Calculated properties

| Compound | Space group | Functional | Remark | Result |
|---|---|---|---|---|
| Ca$_2$Nb$_2$O$_7$ | Cmc2$_1$, #36 | BEEF-vdW | - | directionally averaged hole effective mass (harmonic mean) 1.901 m_0 |
| CaBiAlO$_4$ | C2/m, #12 | DFT-PBEsol | doubtful | directionally averaged hole effective mass (harmonic mean) 4.123 m_0 |
| B$_2$ClBr$_5$ | Pm, #6 | rVV10 | doubtful | directionally averaged hole effective mass (harmonic mean) 2.026 m_0 |
| BaCa8AsP5 | P1 | DFT-r2SCAN | - | directionally averaged hole effective mass (harmonic mean) 0.741 m_0; polycrystalline shear modulus in the Voigt-Reuss-Hill approximation 22.38 GPa; polycrystalline Young's modulus (Hill) 57.10 GPa; highest Gamma-point phonon wavenumber of the calculated cell 284.9 cm-1; ΔH$_{mix}$ relative to BaCa$_8$As$_6$ (R$\bar{3}$) and BaCa$_8$P$_6$ (R$\bar{3}$) 0.984 meV per atom; ν$_H$ 0.276 |
| NaLiS$_2$ | P$\bar{6}$m2, #187 | TPSS | - | directionally averaged hole effective mass (harmonic mean) 0.895 m_0 |
| Li3InAg2At6 | P31m | DFT-PBEsol | - | directionally averaged hole effective mass (harmonic mean) 1.649 m_0 |
| CdPb$_3$Ga$_4$O$_{10}$ | P1, #1 | MS-B86bl | doubtful | directionally averaged hole effective mass (harmonic mean) 1.935 m_0 |
| ScAl4AgSe8 | R3m | SCAN+rVV10 | - | directionally averaged hole effective mass (harmonic mean) 0.451 m_0; ΔH$_{mix}$ relative to Sc$_5$AgSe$_8$ (F$\bar{4}$3m) and Al$_5$AgSe$_8$ (F$\bar{4}$3m) 14.65 meV per atom |